First-principles data

## single Pd-for-Al substitution in the terminating Al plane of Al3Ti(110)
rev-vdW-DF2 results
remark: this method missed its lab check on pure metals
substitutional formation energy E_form (Pd supplied by solid palladium, Al removed to solid aluminum): -0.30 eV
energy of segregation from the corresponding site 5.4 Å deep to this site (negative if favorable): -0.10 eV

## sapphire (aluminum oxide), substitutional Y on the Al site neighboring a vacant O site, net spin 1 μB at charge +3 and 0 μB at charge +2
HISS results
remark: this method missed its lab check
(+3/+2) charge transition level above the VBM: 0.79 eV
(+3/+2) charge transition level below the CBM: 8.65 eV

## tungsten substituted for silicon at the (101) twin boundary in MnP-structured NiSi, 0.99 solute atoms per nm²
PBEsol + Landauer transport results
remark: the same calculation in r2SCAN missed its lab check on pure metals' clean boundaries; a lower structure may exist; may not be converged
ΔγGB (specific resistance change from the clean GB): 0.21 fΩ m²
area-specific resistance: 1.82 fΩ m²
average electron reflection coefficient: 53.5 %
Landauer conductance divided by cross-sectional area: 0.2939 ×10¹⁵ S/m²

## bare Ir(111), band of the rock of CH3 bonded to Ga (the 3rd highest in wavenumber of 3 such; one mode per cell) at the reacting site after the step GaMe3 → GaMe2* + Me*, 1.0 nm² cell
rev-vdW-DF2 results
remark: not checked against measurements; the product may have lower forms
integrated IR absorption intensity per cell, polarised along the surface normal: 0.0 km/mol

## CH2OH(ads) on Ru(0001) at a preadsorbed DMBD coverage of 1.3 nm⁻², 1.59 nm² cell, dmbd: 2,3-dimethylbutadiene
optB88-vdW//rev-vdW-DF2 results
remark: the same calculation in rev-vdW-DF2 missed its lab check on clean surfaces; the clean surface's cell may differ in width
weakening of adsorption relative to the clean surface (positive if weaker): 0.05 eV

## an interstitial N2 molecule in amorphous In-Ga-Zn oxide (In:Ga:Zn = 2:2:1), mean over sites beside voids
DD-PBE0 results
remark: a learned potential made the glass; not checked against measurements; a lower hop is often missed; one hop doesn't show how mobile it is; the sites that gave a value needn't be typical
lowest single-jump migration energy Em of N2 (charge 0): 1.25 eV

## wurtzite beryllia, vacant O site neighboring the H interstitial, charge -1, Cs symmetry, atom: the defect's H, with 3 Be as neighbours
r2SCAN results
ωE (stiffest axis, all other atoms clamped): 2347 cm^-1
Einstein wavenumber along the intermediate principal axis (all other atoms fixed): 1638 cm^-1
lowest principal Einstein frequency of the atom with the rest of the lattice held fixed: 1442 cm^-1

## low-cristobalite SiO2(101) carrying 4.9 single (Q³) SiOH groups per 100 Å², reaction O-SnBr3* + NH3 → O-SnBr2(NH2)* + HBr (co-reactant's ligand exchange; following O-H* + SnBr4 → O-SnBr3* + HBr; the grafted Sn is bonded to one O of the surface), 1.63 nm² cell
transition-state theory on HSE06-D3(BJ)//r²SCAN+rVV10 with a CCSD(T) cluster correction results
remark: r2SCAN+rVV10 missed its lab check on barriers; the products lie above the transition state
log10(k/s⁻¹) from the adsorbed state at 400 °C: 2.2

## zirconium mononitride (ZrN) [Fm-3m, no. 225], randomly distributed S_N substitutional defects, 2.9 per 100 lattice sites, or 6% of the N sites, atoms at rest, averaged over directions
r²SCAN + Kubo-Greenwood on PBEsol geometries results
residual resistivity ρ0: 9.4 micro-ohm cm
concentration-normalised residual resistivity of the defects: 3.3 μΩ cm per % of sites

## diffusion of the interstitial B along the (112)[1-10] symmetric tilt grain boundary in C11b WSi2
PBEsol results
remark: not checked against measurements; a path might leave an antisite behind
energy barrier to migration along [1-10]: 2.80 eV
energy barrier to migration along [11-1]: 2.12 eV
lowest-direction migration energy relative to bulk: 0.58 eV
migration barrier in the easiest direction minus the bulk's, plus the segregation energy: -1.41 eV

## NH2/NH-terminated β-Si3N4(0001) (6.0 NH2 nm⁻², 6.0 NH nm⁻²), band of the symmetric N-H stretch of weakly hydrogen-bonded NH2 bonded to Si (one mode per cell) at the reacting site after the step N-H* + N-Hf(NH2)3* → (N)2Hf(NH2)2* + NH3 (earlier: HfCl4 binds at N-H and loses Cl as HCl, then NH3 replaces the grafted group's Cl with NH2, releasing HCl (three times)), 1.5 nm² cell
PBEsol results
remark: not checked against measurements; the product may have lower forms
integrated IR absorption intensity per cell, polarised along the surface normal: 0.0 km/mol

## monoclinic zirconium dioxide, substitutional Nb on the Zr site neighboring the F interstitial, charge +1, spin 1/2, about C1 symmetry, nucleus: Zr with 7 O at 2.05 to 2.28 Å, 4.27 Å from the atom with the most spin
DD-PBE0 on HSE06 geometries results
remark: a lower, rearranged state exists; the isotropic part is numerically unsure by about 3 MHz; the isotropic part lacks core polarization
⁹¹Zr isotropic hyperfine coupling constant: -9.09 MHz